The point defect As_N (site 1 of 4) in Al5Ga2N7 in Imm2 (14.3% As-doped) was studied in HSE06, where its computed gap between filled and empty levels equals 0.000 eV. The neutral point defect V_Al (site 1 of 2) in Al4Ga2P3Sb3 in P-4m2 (cell size N_atoms = 24) was studied in HSE06 (remark: doubtful: the moment doesn't fit the electron count, so bands are partly filled on this k-mesh), where its computed gap between filled and empty levels equals 0.000 eV, its net spin moment of the cell equals 1.75 μB and its largest spin moment on one atom equals 0.217 μB. Within HSE06, N substituting for O (site 1 of 6) in CoI2O6 in P21 (1 in 24) is found to have a computed gap between filled and empty levels of 2.348 eV, a net spin moment of the cell of 13 μB and a largest spin moment on one atom of 2.883 μB. The point defect Fe_Ge (site 1 of 2) in YGe2NbO8 in I-4m2 (1 of 6 replaced) was studied in LAK, where its computed gap between filled and empty levels equals 0.000 eV.